Simulation summary

Task: estimate the r2SCAN result for NaMgRhH₆ (space group #216).
Answer: calculated bandgap 3.33 eV

Task: estimate the r2SCAN result for Mn₄Co₅Ga (space group #166) (remark: the magnetic order is undecided).
Answer: maximum atomic magnetic moment μ_max 3.16 Bohr magnetons, magnetization 0.00 T, modulus of the electron spin polarization P(E_F) 0.00 % and energy advantage of parallel spin alignment over the best alternative arrangement -2 meV per magnetic atom

Q: What does r2SCAN give for the Ca₂Pt₂Ge (111) surface (space group #15)?
A: The specific surface energy is 1.03 J m-2.

Task: estimate the r2SCAN result for NbNiSi (space group #62).
Answer: bulk modulus 222 GPa

Q: What does r2SCAN+rVV10 give for AgCdInSe₃ (space group #8)?
A: The total magnetic moment per atom is 0.00 μB per atom.

Task: estimate the HSE06 result for ordered K₀.₅Na₀.₅Cl (space group #166).
Answer: calculated bandgap 6.56 eV

Q: What does diffusion Monte Carlo on cohesion (with LDA's fixed nodes, against r2SCAN) give for monazite-type CaSeO₄?
A: The ΔE_coh (DMC − DFT) is -0.11 eV/atom.

Task: estimate the r2SCAN result for HgTi₃N₂ (space group #194).
Answer: rigidity modulus 111 GPa and elastic modulus (E) 277 GPa

Q: What does r2SCAN give for Rh₄InAs₃ (space group #6)?
A: The formation energy is -0.52 eV/atom.

Task: estimate the r2SCAN+DMFT at 600 K with a fixed double counting, paramagnetic result for L12 Ni3Ge (space group Pm-3m).
Answer: calculated paramagnetic-phase band gap from dynamical mean-field theory 0.0 eV, maximum DMFT instantaneous local moment √⟨m_z²⟩ 0.99 Bohr magnetons and largest long-time local moment (z component, paramagnetic DMFT) 0.08 Bohr magnetons

Task: estimate the AMSET (on r2SCAN's bands) result for TeS₂ (space group #166).
Answer: electron mobility (μ_e) of the cell's absorber 170.6 cm²/(V s) and hole mobility in the cell 24.2 cm²/(V s)

Task: estimate the the RPA on a reaction (on r2SCAN's orbitals, with some energies from r2SCAN) result for Li₂NbH₆ (space group #189) (remark: from its rivals).
Answer: RPA mean reaction energy for full H₂ release 0.74 eV per molecule